PBE+D3(BJ) run on Mo3VS8 (#25), +0.5% biaxial strain in the (010) plane finished: mean atomic volume = 17.1 Å3/atom
HSE06@PBE run on BaSrZr2O6 (Imm2), -2% biaxial strain in the (010) plane finished: theoretical band gap Eg = 5.51 eV
WC run on wurtzite ZnSe (P63mc) finished: electron effective mass m* = 0.08 mₑ [observed: ZnSe (phase not stated): electron mass 0.16 m_e (4.2 K, photoluminescence)]
PBEsol run on K2NaCl3 (P-3m1), P-3m1 order with 17% unlike pairs (remark: doubtful: it includes the strain energy of another functional's geometry) finished: E_form = -1.94 eV/atom
PBEsol run on CoAsO3 (#161), +3% biaxial strain in the (0001) plane (remark: doubtful: the gap is so narrow that the bands may be crossed or inverted) finished: theoretical direct band gap = 0.367 eV
EAM (force field) run on purple gold (AuAl2), +1.6% uniaxial strain along [001] (remark: without LO-TO splitting) finished: highest optical phonon frequency at Γ = 196 cm⁻¹
PBEsol run on SnO2 (#227) finished: density = 2.877 g/cm³, average nearest-neighbor distance = 1.919 Å, lattice parameter a = 8.862 Å, average Sn-site bond length (4 nearest neighbors) = 1.919 Å [observed: SnO2 (cassiterite, P42/mnm): density 6.8 g/cm³ (natural mineral, specific gravity)]
PET-MAD-S 1.6 (machine-learned potential) run on Hf2S (#194), at 4 GPa finished: mean atomic volume = 18.7 Å3/atom